Simulation summary

DFT-r2SCAN run on monoclinic hafnium oxide, N–Ti defect pair (Nᵢ–Ti_{Hf}), total magnetic moment 1 μB for q = 0 and 0 μB for q = -1 (remark: one charge is never the lowest (negative U); the host also self-traps holes; such barriers missed their lab check, and real ones can be far lower) finished: Marcus hole-capture barrier, q = -1 = 0.03 eV